Computed values

According to TASK on r2SCAN geometries, wurtzite CdS (P63mc) with In on 6.25% of the Cd sites (1.2×10²¹ cm⁻³) (periodic array of neutral dopants, at the undoped r2SCAN+rVV10 lattice, no spin-orbit coupling) (remark: not checked against measurements) has a calculated band gap of the pristine host of 2.784 eV.
At the r²SCAN level, Y-substituted GaAs (F-43m, 1.56% Y occupancy on the Ga site, 3.4×10²⁰ cm⁻³) (periodic neutral impurities, r2SCAN lattice of the undoped host, spin-orbit coupling neglected) (remark: not checked against measurements) shows a calculated band gap of the pristine host of 0.925 eV and a calculated bandgap from the top of the filled bands to the bottom of the empty bands in the doped cell, on the sampled k-mesh of 0.972 eV.
According to TASK on r2SCAN+rVV10 geometries, 2H-MoTe$_{2}$ (P63/mmc) with 12.5% of the Mo atoms replaced by V (1.6×10²¹ cm⁻³) (non-SOC calculation, bulk layered phase, ordered array of charge-neutral dopants, undoped lattice constants from r2SCAN+rVV10) (remark: not checked against measurements) has a calculated band gap of the pristine host of 1.085 eV.
At the TASK on r2SCAN geometries level, GaAlAs2 (P-4m2) with Si on 3.12% of the As sites (6.8×10²⁰ cm⁻³) (ordered alloy, periodic array of neutral dopants, at the undoped r2SCAN lattice, no spin-orbit coupling) (remark: not checked against measurements) shows a calculated band gap of the pristine host of 1.996 eV.
According to TASK on r2SCAN geometries, heavily beryllium-doped AlSb (F-43m, 1.1×10²¹ dopant atoms/cm³ on 6.25% of the aluminum sites) (without spin-orbit coupling, r2SCAN+rVV10 cell size and shape kept as before doping, periodically spaced neutral dopants) (remark: not checked against measurements) has a calculated band gap of the pristine host of 2.083 eV.
At the LAK on r2SCAN geometries level, substitutionally Ga-doped MgZnO$_{2}$ (Pmc21, 6.25% of Mg sites, 1.3×10²¹ cm⁻³) (ordered-alloy model without spin-orbit coupling, periodic arrangement of neutral dopant atoms, undoped bulk r2SCAN cell dimensions) (remark: not checked against measurements) shows a calculated band gap of the pristine host of 2.852 eV.
According to LAK on r2SCAN geometries, rutile GeO$_{2}$ (P42/mnm) containing 7.5×10²⁰ cm⁻³ substitutional H on O sites (1.04% site fraction) (periodic neutral impurities, r2SCAN lattice of the undoped host, spin-orbit coupling neglected) (remark: not checked against measurements) has a calculated band gap of the pristine host of 2.869 eV.
At the TASK on r2SCAN geometries level, Sb-substituted CdTe (F-43m, 1.56% Sb occupancy on the Te site, 2.3×10²⁰ cm⁻³) (without spin-orbit coupling, r2SCAN+rVV10 cell size and shape kept as before doping, periodically spaced neutral dopants) (remark: not checked against measurements) shows a calculated band gap of the pristine host of 1.981 eV.
At the TASK on r2SCAN geometries level, P-4m2 GaAlAs$_{2}$ doped with 1.4×10²¹ cm⁻³ C (12.5% of the Ga sites) (ordered-alloy model without spin-orbit coupling, periodic arrangement of neutral dopant atoms, undoped bulk r2SCAN cell dimensions) (remark: not checked against measurements) shows a calculated band gap of the pristine host of 1.993 eV.
At the LAK on r2SCAN geometries level, Zn$_{2}$SnO$_{4}$ (P$_{4122}$) with Ce at 6.25% of the Sn positions and a dopant density of 7.7×10^20 cm^-3 (periodic neutral impurities, r2SCAN lattice of the undoped host, spin-orbit coupling neglected) (remark: not checked against measurements) shows a calculated band gap of the pristine host of 2.267 eV.
According to LAK on r2SCAN geometries, Sn-substituted BAs (F-43m, 1.56% Sn occupancy on the B site, 5.7×10²⁰ cm⁻³) (periodic neutral impurities, r2SCAN lattice of the undoped host, spin-orbit coupling neglected) (remark: not checked against measurements) has a calculated band gap of the pristine host of 1.714 eV.
At the LAK on r2SCAN geometries level, MgZnO$_{2}$ (Pmc2₁) with Ge replacing 3.12% of the Zn atoms, a dopant density of 6.6×10²⁰ cm⁻³ (long-range-ordered alloy, q = 0 dopant with periodic images, r2SCAN lattice of the undoped host, site point group m, no SOC) (remark: not checked against measurements) shows a calculated band gap of the pristine host of 2.854 eV.
According to r2SCAN on r2SCAN+rVV10 geometries, Ge-doped 2H-WS$_{2}$ (P63/mmc) with 2.08% of S sites substituted (7.7×10²⁰ cm⁻³) (bulk layered crystal, periodic neutral dopants, undoped r2SCAN+rVV10 lattice, site symmetry 3m, no SOC) (remark: not checked against measurements) has a calculated band gap of the pristine host of 1.149 eV.
At the HSE06 on r2SCAN geometries level, β-Ga2O3 (C2/m) with Se on 4.17% of the Ga sites (1.6×10²¹ cm⁻³) (periodic array of neutral dopants, site beside 4 O, at the undoped r2SCAN lattice, site symmetry m, no spin-orbit coupling) (remark: not checked against measurements) shows a calculated band gap of the pristine host of 4.149 eV.
According to r²SCAN, cubic BN (F-43m) with Ge on 3.12% of the B sites (2.7×10²¹ cm⁻³) (periodic array of neutral dopants, at the undoped r2SCAN lattice, no spin-orbit coupling) (remark: not checked against measurements) has a calculated band gap of the pristine host of 4.990 eV.
According to HSE06 on r2SCAN geometries, 4H-SiC (P63mc) with Ti on 6.25% of the C sites (3.0×10²¹ cm⁻³) (periodic array of neutral dopants, site beside 4 Si (quasi-cubic), at the undoped r2SCAN lattice, site symmetry m, no spin-orbit coupling) (remark: not checked against measurements) has a calculated band gap of the pristine host of 3.137 eV.